DFT results

Within r²SCAN+rVV10, a free-standing (112) film of 8 cation layers cut from tetragonal (P42/nmc) HfO2 (indexed on a 3.6 × 3.6 × 5.2 Å cell, with 1 NH3 taken up on each face per 36 Å² cell) (remark: not checked against measurements; it may have no barrier to the lower form; sensitive to the arrangement of H; only metastable) is found to have a spacing between cation layers 7 and 8 (counted from the face with the higher vacuum level) of 1.649 Å.
Within PBEsol, phosphorus at an interstitial site (P<sub>i</sub>) in sinoite (disilicon dinitride oxide) (in the lowest-lying minimum on its diffusion path) (remark: not checked against measurements) is found to have a lowest principal value of the elastic dipole (positive if it expands the crystal) (charge +1, Fermi level at the valence band top) of -1.7 eV, a middle principal value of the elastic dipole (positive if it expands the crystal) (charge +1, Fermi level at the valence band top) of 2.4 eV and a highest principal value of the elastic dipole (positive if it expands the crystal) (charge +1, Fermi level at the valence band top) of 7.5 eV.